Calculated properties

Q: What does DFT (r2SCAN) give for Ag6Au5Sb (Immm)?
A: The absorption of a small sphere in water (400 to 700 nm) is 23 μm²/μm³ and the absorption of a small sphere in water (700 to 1350 nm) is 2.5 μm²/μm³.